Ag3Zn3Ga2 (C2/m, monoclinic), (010) surface plane, t_film = 8.5 Å; DFT (LDA) (remark: doubtful: it includes the strain energy of another functional's geometry); surface energy 1.32 J/m²